gaseous Fe(CO)4(PH3), name: tetracarbonyl(phosphine)iron by ωB97M-V without VV10//ωB97X-D3(BJ) -> dipole moment 3.19 D
Se–Xe pair (neutral atoms, isolated), lowest-lying state found, taken as positive with the positive pole at Xe by scalar-relativistic r²SCAN -> dipole moment at R = 0.3 Å -3.15 D, dipole moment at R = 0.35 Å 1.06 D, dipole moment at R = 0.4 Å -1.64 D, dipole moment at R = 0.45 Å -2.33 D, dipole moment at R = 0.5 Å -0.24 D, dipole moment at R = 0.6 Å -0.01 D
gaseous Sc(HCOO)Cl2 by ωB97X-D3(BJ) -> dipole moment 3.29 D
gaseous Hf(iPr)(OMe)3 by PBE0-D3(BJ) -> dipole moment 1.82 D, HOMO energy, E_HOMO -6.23 eV, computed frontier orbital energy gap 5.89 eV, zero-point energy (ZPE) 566.2 kJ/mol, standard molar entropy at 298 K 576 J/(mol K), harmonic wavenumber of the most intense infrared absorption 1224 1/cm
an isolated pair of neutral La and Hg atoms, lowest electronic state found, positive if the Hg end is positive by scalar-relativistic r²SCAN -> dipole moment at R = 0.4 Å -3.12 D, dipole moment at R = 0.45 Å -4.46 D, dipole moment at R = 0.5 Å -4.62 D, dipole moment at R = 0.6 Å -3.14 D, dipole moment at R = 0.7 Å -1.07 D, dipole moment at R = 0.8 Å 1.70 D
gaseous Si(CF3), name: (trifluoromethyl)silicon by ωB97M-V without VV10//ωB97X-D3(BJ) -> dipole moment 2.13 D
gaseous RuH(dmbd)Cl(CO)2, dmbd: 2,3-dimethylbutadiene by ωB97X-D3(BJ) (remark: a species has a lower, rearranged form) -> dipole moment 6.65 D
gaseous Hf(NEt2), name: (diethylamido)hafnium by ωB97M-V without VV10//ωB97X-D3(BJ) -> dipole moment 1.32 D
gaseous NbO(NH2)3, name: triamidooxoniobium by ωB97M-V without VV10//ωB97X-D3(BJ) (remark: a structure keeps a stray imaginary mode) -> dipole moment 3.43 D
an isolated pair of neutral Si and Tl atoms, lowest electronic state found, positive if the Tl end is positive by scalar-relativistic r²SCAN -> dipole moment at R = 0.6 Å -0.77 D, dipole moment at R = 0.7 Å 0.04 D, dipole moment at R = 0.8 Å 1.86 D, dipole moment at R = 0.9 Å 1.17 D, dipole moment at R = 1 Å -0.11 D, dipole moment at R = 1.1 Å 0.22 D
gaseous Hf(OMe)3(SMe), name: (methanethiolato)trimethoxohafnium by ωB97M-V without VV10//ωB97X-D3(BJ) -> dipole moment 2.64 D
gaseous SnCl3(OCH2CF3), name: trichloro(2,2,2-trifluoroethoxo)tin by ωB97M-V without VV10//ωB97X-D3(BJ) -> dipole moment 1.52 D
Tc–Pd pair (neutral atoms, isolated), lowest-lying state found, taken as positive with the positive pole at Pd by scalar-relativistic r²SCAN -> dipole moment at R = 2.2 Å -1.02 D
an isolated pair of neutral S and Y atoms, lowest electronic state found, positive if the Y end is positive by scalar-relativistic r²SCAN -> dipole moment at R = 1.8 Å 3.25 D, dipole moment at R = 2 Å 4.54 D
He–Pb pair (neutral atoms, isolated), lowest-lying state found, taken as positive with the positive pole at Pb by scalar-relativistic r²SCAN -> dipole moment at R = 0.8 Å -2.31 D, dipole moment at R = 0.9 Å -2.55 D, dipole moment at R = 1 Å -2.46 D, dipole moment at R = 1.1 Å -2.24 D, dipole moment at R = 1.2 Å -1.99 D, dipole moment at R = 1.3 Å -1.74 D
gaseous CrO2Br, name: bromodioxochromium by ωB97M-V without VV10//ωB97X-D3(BJ) -> dipole moment 1.13 D
gaseous Zn(NMe2) by PBE0-D3(BJ) -> dipole moment 0.40 D, HOMO energy, E_HOMO -5.56 eV, computed frontier orbital energy gap 2.89 eV, zero-point energy (ZPE) 210.8 kJ/mol, standard molar entropy at 298 K 327 J/(mol K), harmonic wavenumber of the most intense infrared absorption 2951 1/cm
gaseous InMe3(SMe2) by PBE0-D3(BJ) -> dipole moment 3.55 D, HOMO energy, E_HOMO -6.55 eV, computed frontier orbital energy gap 6.15 eV, zero-point energy (ZPE) 480.1 kJ/mol, standard molar entropy at 298 K 513 J/(mol K), harmonic wavenumber of the most intense infrared absorption 698 1/cm
Cu–Ta pair (neutral atoms, isolated), lowest-lying state found, taken as positive with the positive pole at Ta by scalar-relativistic r²SCAN -> dipole moment at R = 1.4 Å 3.15 D, dipole moment at R = 1.5 Å 2.21 D, dipole moment at R = 1.6 Å 2.08 D, dipole moment at R = 1.8 Å 1.70 D, dipole moment at R = 2 Å 1.32 D, dipole moment at R = 2.2 Å 1.11 D
gaseous pyrimidine by ωB97M-V without VV10//ωB97X-D3(BJ) -> dipole moment 2.35 D, mean static electronic polarisability 8.59 Å³
gaseous Ca(OH)2, name: dihydroxocalcium by ωB97M-V without VV10//ωB97X-D3(BJ) -> dipole moment 0.04 D
gaseous GaH2(OSiMe3) by PBE0-D3(BJ) -> dipole moment 0.83 D, HOMO energy, E_HOMO -7.80 eV, computed frontier orbital energy gap 6.49 eV, zero-point energy (ZPE) 337.5 kJ/mol, standard molar entropy at 298 K 430 J/(mol K), harmonic wavenumber of the most intense infrared absorption 993 1/cm
an isolated pair of neutral Li and Ga atoms, lowest electronic state found, positive if the Ga end is positive by scalar-relativistic r²SCAN -> dipole moment at R = 0.07 Å -1.09 D, dipole moment at R = 0.1 Å -0.95 D, dipole moment at R = 0.125 Å -0.81 D, dipole moment at R = 0.15 Å -0.76 D, dipole moment at R = 0.2 Å -0.90 D, dipole moment at R = 0.25 Å -1.14 D
gaseous Ca(tmeda)(C2H12B2N)2 (C2H12B2N has SMILES [BH3-][N+]([BH3-])(C)C), from the crystal with space group P21/c, 4 formula units per primitive cell by rev-vdW-DF2 -> dipole moment 5.48 D, mean Ca–N bond distance 2.619 Å, mean Ca–B bond distance 2.750 Å